Simulation summary

We ran r2SCAN on Mg2Ag8In (space group Imm2) and found that its absolute value of eQV_zz/h at the indium nucleus is 101 MHz and its highest pure quadrupole resonance frequency of indium is 15.4 MHz.

When Nb3WCr8 (space group P3m1) is calculated with r2SCAN, the V_zz(W) is -0.38 ×10²¹ V/m² and the asymmetry parameter η of the W EFG tensor is 0.04.

We ran r2SCAN on the 99Ru nuclear gamma resonance (NGR) spectrum of cubic NbCoRuGa (space group F-43m) and found that its Ru Mössbauer shift δ (w.r.t. Ru metal) is -0.17 mm/s, its e²qQ for Ru is -0.04 mm/s, its V_zz(Ru) is -0.56 ×10²¹ V/m² and its asymmetry parameter η of the Ru EFG tensor is 0.00.

We ran r2SCAN on BaSr4InAl5 (space group P-6m2) and found that its product of resistivity and electron mean free path along the least favourable axis is 31.7 ×10⁻¹⁶ Ω m² and its spin polarisation of the current is 7 %.

We ran r²SCAN shifted to the HSE06 gap+SOC on tetragonal Cs2TlBiO4 (space group I-4) and found that its long-wavelength refractive index is 2.22, its ε_∞ is 4.93, its index of refraction n for 589 nm light is 2.94, its static electronic birefringence is 0.113, its birefringence at a wavelength of 589 nm is 0.000 and its direct absorption onset at α = 1 μm⁻¹ is 1.93 eV.

We ran r²SCAN+rVV10 on orthorhombic Cs3ZnI5 (space group Pnma) and found that its atomic volume is 46.1 Å^3/atom.

When BaSc2F8 (space group C2) is calculated with r2SCAN, the single-crystal elastic constant C46 is -14.0 GPa.

We ran r²SCAN+U on rhombohedral Na2Co3Cl8 (space group R-3m) and found that its splitting between the top valence band and the next same-spin band is 0.04 eV.